titanium zirconium molybdenum sulfide (Ti2ZrMoS8) in P2/m, uniaxially strained by -0.75% along [100]
functional: HSE12
net moment: 0.17 μB/atom

Hf-Mn-Au compound HfMnAu6 in C2/m
functional: HSEsol
net moment: 0.58 μB/atom